| compound | space group | system | theory | defect's formation energy in mid-gap, under the growth that favours it [eV] |
|---|---|---|---|---|
| Al$_{2}$Sr$_{2}$O$_{5}$ | #46 | Sb incorporated on the Al sublattice (Sb$_{\mathrm{Al}}$) | the study of a defect (r2SCAN, against HSE06's band edges) | 0.76 |